* B2NP (space group P-4m2), at 8 GPa: vdW-DF3-opt2 (remark: without LO-TO splitting) highest-frequency Γ mode without LO–TO splitting 934 cm-1
* Sn$_3$Si$_5$GeC$_3$ (space group Cm), under biaxial strain of +1.5% in the (001) plane: HSE06 computed bandgap 0.2 eV
* AcCsTeSe (space group R3m): HSEsol computed E$_g$^dir 2.978 eV
* SnHfTi$_2$ (space group Cmcm): GGA-PBEsol wavenumber of the lowest-lying optical phonon at the Brillouin zone centre (negative if imaginary) 97.13 cm-1, electron-phonon coupling constant λ 0.317, electronic mean free path at T = 300 K 4.489 nm
* NaLiTeO4 (space group I-4): SCAN0 computed E$_g$^dir 6.076 eV
* SnSi3 (space group P-3m1), +4.5% uniaxial strain along [0001], other dimensions held: r²SCAN computed bandgap 0.0 eV
* ordered Ta$_{2.5}$Nb$_{0.5}$Si$_2$ (space group P4/m): r²SCAN density 11.76 g/cm3, mean nearest-neighbor separation 2.531 Å, lattice constant a 6.690 Å, unit-cell parameter c 3.502 Å, average bond length from Nb to its 4 closest atoms 2.627 Å, average bond length from Ta to its 4 closest atoms 2.630 Å
* AlAgS$_2$ (space group P3m1), (0001)-plane biaxial strain: +3%, cell clamped out of plane: GGA-PBEsol wavenumber of the lowest-lying optical phonon at the Brillouin zone centre (negative if imaginary) 36.60 cm-1, average electronic part of the relative permittivity 7.921, directionally averaged long-wavelength refractive index 2.814, optical birefringence (extraordinary minus ordinary) 0.140; vs experiment: unstrained AlAgS2 (chalcopyrite, I-42d): refractive index = 2.3
* Hf$_2$N (space group P$\bar{3}$m1): HSE12s (remark: without LO-TO splitting) highest-frequency Γ mode without LO–TO splitting 517 cm-1
* BaB$_2$SnO$_6$ (space group R$\bar{3}$), (0001)-plane biaxial strain: -1.5%, cell clamped out of plane: HSE06+BSE binding energy E$_b$ of the lowest-energy direct exciton 0.960 eV, RI at 589 nm (incl. excitons) 1.848
* AgLi$_2$NaI$_4$ (space group I$\bar{4}$2m): GGA-PBEsol wavenumber of the lowest-lying optical phonon at the Brillouin zone centre (negative if imaginary) 33.11 cm-1, average electronic part of the relative permittivity 3.511, directionally averaged long-wavelength refractive index 1.874, optical birefringence (extraordinary minus ordinary) 0.029
* InRb$_2$CsBr$_4$ (space group P2/m): GGA-PBEsol arithmetic mean of the Voigt and Reuss shear moduli 6.46 GPa, polycrystalline Young's modulus (Hill) 16.97 GPa, Poisson's ratio ν$_H$ in the Hill approximation 0.314, longitudinal sound velocity v$_l$ (polycrystalline) 2.497 km s⁻¹, polycrystalline shear wave velocity 1.302 km s⁻¹